Calculations on orthorhombic Ge<sub>2</sub>CSe<sub>6</sub> (C222, #21) with PBEsol+D3 yield a formation enthalpy of 0.43 eV per atom.
With MACE-MPA-0 (machine-learned potential), we obtain for rhombohedral AuSbSSe (R3m, #160) a formation enthalpy of -0.10 eV per atom.
Calculations on tetragonal Cs<sub>5</sub>Cd<sub>2</sub>As<sub>3</sub> (I4/mmm, #139) with PET-OMat-S (machine-learned potential) yield a formation enthalpy of -0.16 eV per atom.
With PET-OMat-S (machine-learned potential), we obtain for tetragonal Na<sub>5</sub>Cd<sub>2</sub>As<sub>3</sub> (I4/mmm, #139) a formation enthalpy of -0.34 eV per atom.
With PBE+D3(BJ), we obtain for trigonal SnPtSSe<sub>3</sub> (P3m1, #156) a formation enthalpy of -0.40 eV per atom.
Calculations on cubic PdTe<sub>2</sub> (Pa-3, #205) with MACE-MPA-0 (machine-learned potential) (remark: doubtful: it includes the strain energy of another functional's geometry) yield a formation enthalpy of -0.33 eV per atom. When PdTe2 (P-3m1) is measured, the formation enthalpy is -75.75 kJ/mol, or -0.2617 eV/atom (298.15 K, solution calorimetry).
With DFT-r2SCAN, we obtain for orthorhombic HfVSi<sub>2</sub> (Pmmm, #47) a formation enthalpy of -0.31 eV per atom.
With DFT-PBE, we obtain for tetragonal Mn<sub>5</sub>Co<sub>4</sub>Ni (P4/mmm, #123) (remark: doubtful: it includes the strain energy of another functional's geometry) a formation enthalpy of -0.04 eV per atom.